DFT (r2SCAN) gives Na$_{6}$MoN$_{4}$ in P6$_{3}$mc a formation energy per atom of -0.41 eV/atom.
r²SCAN+rVV10 gives CeTeI in Pmmn a formation energy per atom of -1.65 eV/atom.
r²SCAN+rVV10 predicts that Cs$_{2}$GeO$_{2}$ in P$\bar{1}$ has a formation energy per atom of -1.60 eV/atom.
DFT (r2SCAN) gives AgZn$_{7}$Ga$_{4}$ in P$\bar{3}$m1 a formation energy per atom of 0.06 eV/atom.